Simulation summary

cleavage of surface-bound TiCl into adsorbed Ti and Cl atoms on the Al-terminated (110) facet of γ-TiAl / RPBE//rev-vdW-DF2 (remark: this method puts whole depositions too far uphill) / reaction energy (each species adsorbed separately): 1.01 eV
bare (10-10) face of AlN, N atom (bonded to 3 H, and to Al of the surface; donating an H bond to N) of intact adsorbed NH3, at a coverage of 1.08/nm² / r²SCAN+rVV10 / shortest bond length N-H: 1.02 Å / longest bond length N-H: 1.06 Å / bond length N-Al (to the surface): 1.99 Å / hydrogen-bond length from H to its acceptor (donated to N): 1.86 Å / height above the adsorbate-free surface's top heavy atom: 1.7 Å
aqueous cleavage of the Sn-O bond of Sn(CH3)(OH)2-OSn(OH)2CH3 (a cluster model of a tin-oxo resist) by OH⁻, hydrolysis reaction, 3 additional explicit waters, etchant concentration 1 mol/L / LC-ωPBE-D3(BJ)/SMD//B3LYP-D4 (remark: this method missed its lab check; rough, as its top isn't a saddle; the metal has fewer neighbors than in many solids, so may react far more easily than its film; the metal may hold too few waters; ωB97M-V's barriers on metals are below measured ones; forms with a further bridge, which can be much lower, were left out) / Gibbs energy barrier at 25 °C (largest rise from the reactants or any minimum reached first): 29.8 kJ/mol / log10 of the Eyring rate per bond in s⁻¹ (25 °C, 1 mol/L of etchant): 7.6
gas-phase reaction ZnMe(OEt) → ZnMe + OEt / ωB97M(2)//PBE0-D3(BJ) (remark: not checked against measurements) / bond dissociation enthalpy at 298 K: 371.4 kJ/mol
gaseous GaMe2Cl⁺, doublet, cation of: chlorodimethylgallium / ωB97X-D3(BJ) / shortest Ga-C distance (center to ligand): 1.934 Å / longest Ga-C distance (center to ligand): 2.289 Å / Ga-Cl distance: 2.065 Å / C-Ga-C angle: 106 degrees / smallest C-Ga-Cl angle: 102 degrees / largest C-Ga-Cl angle: 152 degrees
gas-phase ion-pair formation e⁻ + Ir(CO)(NH3) → Ir(NH3)⁻ (as loosely held pieces) + CO⁺ + e⁻ / B2GP-PLYP-D3(BJ)//ωB97X-D3(BJ) (remark: not checked against measurements) / thermochemical threshold energy at 0 K: 16.97 eV
4H-silicon carbide, (F(C) + V(Si)) complex, C at the h site, Si at the k site, total moment 0 μB for q = -1 and 1 μB for q = -2, metastable geometry for q = -2 / DFT (r2SCAN) (remark: a lower electronic state was found; such barriers missed their lab check, and real ones can be far lower) / classical capture barrier from the configuration-coordinate curves (electron capture at charge -1): 0.02 eV / Marcus capture barrier (electron capture at charge -1): 0.03 eV
a-Si3N4 slab terminated by NH2 (4.3 nm⁻²) and NH (4.3 nm⁻²), (cyclopentadienyl)tris(dimethylamido)hafnium adsorbed on a full inhibitor layer of benzotriazole (bound by benzotriazole + NH2* → C6H4N3* + NH3; 3.4 per nm²), 10 Pa gas pressure, 1.16 nm² cell / transition-state theory on r²SCAN+rVV10 (remark: not checked against measurements; one patch of a glass that a learned potential made; the slab has a lower form; with estimated vibrations) / log10 of the equilibrium fractional coverage by the intact molecule, ignoring reactions (250 °C): -8.9
titanium disilicide [Fddd], antisite mixing between the sublattices, chemical long-range order 0.89 on a scale from 0 for random to 1 for ordered, stationary atoms, mean over directions / LDA + Kubo-Greenwood on PBEsol geometries (remark: not checked against measurements) / residual resistivity: 101 μΩ cm
the gas-phase reaction MoOCl4 + B(OH)(OSiH3)2 → MoO(OB(OSiH3)2)Cl3 + HCl, second reactant: a molecular model of boron's hydroxyl; surface modeled: silica / PBE0-D3(BJ)//ωB97X-D3(BJ) (remark: not checked against measurements) / reaction enthalpy at 298 K: -3.4 kJ/mol
GaF3(01-12) at its fivefold site, ligand transfer F* + SiCl4 → Cl* + SiFCl3, which hands Cl to a top Ga atom (originally bonded to 5 F), 2.01 nm² cell / ωB97M-V//r²SCAN+rVV10 (remark: not checked against measurements) / adsorption energy before reaction (negative if bound): -0.69 eV / reaction energy (from the separated reactants to the separated products): -0.60 eV / reaction energy (from the separated reactants to the adsorbed products, before desorption): -1.12 eV / desorption energy of the gaseous product: 0.52 eV
polar o-ZrO2 with 6.25% of the cations replaced by Sc and 1.56% of the O sites left vacant as compensation, (001) film, -3% biaxial strain, Zr30Sc2O63 SQS cell, homogeneous polarization switching via the tetragonal phase / r²SCAN+rVV10 (remark: this method missed its lab check; real films switch at far lower fields) / intrinsic coercive field from the path's steepest slope (forward): 9.6 MV/cm / intrinsic coercive field from the path's steepest slope (backward): 9.3 MV/cm
reaction Al(CH3CH(CH2)CH3)2(EtCp)* → Al(CH3CH(CH2)CH3)2* + (EtCp)* on Al/Ir-terminated IrAl(110) / r²SCAN+rVV10//rev-vdW-DF2 (remark: this method puts whole depositions too far uphill) / reaction energy (each species adsorbed separately): 0.03 eV
a-In–Ga–Zn–O with cation ratio In:Ga:Zn = 2:1:2, Zn atom (bonded to 5 O at 1.96 to 2.46 Å), quenched structure 3, no defects / HSE06 on r²SCAN geometries (remark: such values missed their lab check; a learned potential made the glass) / quadrupole coupling C_Q of ⁶⁷Zn: 17.7 MHz
an isolated pair of neutral Be and Sn atoms, lowest electronic state found, spin-unrestricted / scalar-relativistic r²SCAN / net number of unpaired spins (0.125 Å apart): 0.00 / net number of unpaired spins (0.15 Å apart): 0.00 / net number of unpaired spins (0.2 Å apart): 0.00 / net number of unpaired spins (0.25 Å apart): 0.00 / net number of unpaired spins (0.3 Å apart): 0.00 / net number of unpaired spins (0.35 Å apart): 0.00
methylated amorphous SiO2 (a model of SiOCH), with 2.8 Si-CH3 and 1.4 OH per nm², H2O adsorbed on a full inhibitor layer of (dimethylamino)trimethylsilane (bound by SiMe3(NMe2) + H* → SiC3H9* + C2H7N; 0.7 per nm²), 1.45 nm² cell / rev-vdW-DF2//r²SCAN+rVV10 (remark: r2SCAN+rVV10 missed its lab check on layers' densities and losses; one patch of a glass that a learned potential made; the slab may have a lower form) / molecular adsorption energy (negative if bound): -0.29 eV
gaseous NiI2⁻, doublet, anion of: nickel diiodide / ωB97X-D3(BJ) / zero-point energy: 0.036 eV
gas-phase electron-impact dissociative ionization e + FSO3H → OSFO2⁺ + H + 2e, parent molecule: fluorosulfonic acid / B2GP-PLYP-D3(BJ)//ωB97X-D3(BJ) (remark: not checked against measurements) / thermochemical threshold energy at 0 K: 17.32 eV
gas-phase dissociation triaz → (CH3)2CHNN + NiPr, parent molecule: the neutral radical of the 1,3-diisopropyltriazenido ligand / PBE0-D3(BJ)//ωB97X-D3(BJ) (remark: not checked against measurements) / bond dissociation energy at 0 K: 1.85 eV
gaseous TaCl3(NH2)2 / PBE0-D3(BJ) / shortest Ta-Cl distance (centre to ligand): 2.300 Å / longest Ta-Cl distance (centre to ligand): 2.322 Å / Ta-N distance (centre to ligand): 1.961 Å / intrinsic atomic orbital charge on the central Ta: 1.51 e / Bader charge on the central Ta: 2.72 e
Ge–O bond cleavage in Ge(OH)3-OSiH3 (a cluster model of SiGe oxide) by HF and H3O⁺ in aqueous solution, 3 extra explicit H2O, [preassociated etchant] = 1 M, associative mechanism / ωB97M-V/SMD//B3LYP-D4 (remark: this method missed its lab check) / Gibbs energy barrier at 25 °C (largest rise from the reactants or any minimum reached first): 38.5 kJ/mol / log10 of the Eyring rate per bond in s⁻¹ (25 °C, 1 mol/L of preassociated etchant): 6.0
gallium nitride, (B(Ga) + N(i)) complex, charge +1, spin 1, about Cs symmetry, nucleus: N with 1 N at 1.27 Å and 2 Ga at 1.96 Å, part of the defect, 1.27 Å from the atom with the most spin / hybrid DFT (HSE06) / principal ¹⁴N hyperfine value (smallest in size): 7.74 MHz / principal ¹⁴N hyperfine value (middle in size): -9.68 MHz / principal ¹⁴N hyperfine value (largest in size): 36.8 MHz / core-polarization part of the isotropic ¹⁴N hyperfine coupling: -20.6 MHz
gaseous Cr(CO)6, name: hexacarbonylchromium / ωB97M-V without VV10//ωB97X-D3(BJ) / dipole moment: 0.00 D
gas-phase ion-pair formation e⁻ + TeH(SiMe3) → Te(SiMe3)⁺ + H⁻ + e⁻ / CCSD(T)//ωB97X-D3(BJ) (remark: not checked against measurements) / thermochemical threshold energy at 0 K: 9.96 eV
gas-phase reaction HN(CH3)2 + cyclo[OSiH2OSiH2] → CH3N(CH3)SiH2OSiH2OH, second reactant: a molecular model of a siloxane ring of two Si; surface modeled: silica / transition-state theory with Eckart tunneling on PBE0-D3(BJ)//ωB97X-D3(BJ) (remark: not checked against measurements; overstated, as the saddle lies below the reactants) / log10 of the rate constant in cm³ molecule⁻¹ s⁻¹ (100 °C, high-pressure limit): -14.8 / log10 of the rate constant in cm³ molecule⁻¹ s⁻¹ (200 °C, high-pressure limit): -14.7 / log10 of the rate constant in cm³ molecule⁻¹ s⁻¹ (300 °C, high-pressure limit): -14.6 / log10 of the rate constant in cm³ molecule⁻¹ s⁻¹ (400 °C, high-pressure limit): -14.5
zinc oxide, point defect V(Zn), M_tot = 2 μ_B at q = 0, M_tot = 1 μ_B at q = -1 / HISS (remark: from an extrapolated curve; such barriers missed their lab check, and real ones can be far lower) / classical capture barrier from the configuration-coordinate curves (electron capture at charge 0): 0.25 eV / classical capture barrier from the configuration-coordinate curves (hole capture at charge -1): 0.05 eV
InGaZnO4 in a low-density amorphous state at 4.75 g/cm³, In atom (bonded to 5 O; 3.91 Å from the defect) at an O vacancy (charge +2; the missing O was bonded to 3 In; nearest metals In at 2.3 Å, In at 2.5 Å, In at 2.7 Å, Ga at 3.2 Å and Ga at 3.6 Å) / HSE06 on r²SCAN geometries (remark: such values missed their lab check, which had only other elements; a learned potential made the glass; the sign means little, as η is near 1) / quadrupole coupling C_Q of ¹¹⁵In: 194 MHz
a-In-Zn-O (cation ratio In:Zn = 1:3), O atom (bonded to 4 Zn; 3.29 Å from the defect) at an O vacancy (charge +2; the missing O was bonded to 4 Zn; nearest metals Zn at 2.4 Å, Zn at 2.5 Å, Zn at 2.5 Å, Zn at 2.6 Å and Zn at 2.8 Å) / LAK on r²SCAN geometries (remark: such values missed their lab check; a learned potential made the glass; the sign means little, as η is near 1) / quadrupole coupling C_Q of ¹⁷O: 2.01 MHz
4H-SiC(11-20) surface covered with nitrided SiO2, Si atom (bonded to 4 O at 1.61 to 1.62 Å; 5.6 Å into the amorphous SiO2 from the interface) in a stack / HSE06 ΔSCF (remark: atoms' shifts narrowly missed their lab check; one small model of the interface; the frozen core made Si's shifts 12% too large in test molecules; includes this model's interface dipole) / core-level Si 2p binding-energy shift (relative to the mean line inside the 4H-SiC): 2.70 eV
tantalum disilicide [P6_222], point defect Ge(Si) / DFT (r2SCAN) / relaxation volume (243-site supercell): 2.4 Å³ / distance from the defect atom to the nearest Si atom: 2.59 Å / Bader charge of the Ge defect atom: -0.53 e
Sb in place of one Cu atom in the top plane of the Cu(100) surface / rev-vdW-DF2 (remark: this method missed its lab check on pure metals) / substitution energy (Sb taken from gaseous SbH3 minus 3/2 H2, Cu returned to solid Cu): -2.48 eV / segregation energy (from the like site 5.4 Å deep, negative if this site is favored): -1.61 eV
wurtzite AlN with Sc on 16.7% of the cation sites, with the dopants confined to every second basal plane, stress-free, Al40Sc8N48 cell, single domain / DFT (LDA) / piezoelectric constant e33: 1.99 C/m² / piezoelectric constant e31: -0.69 C/m² / piezoelectric constant e15: -0.33 C/m² / piezoelectric constant e31,f of a clamped film: -1.60 C/m²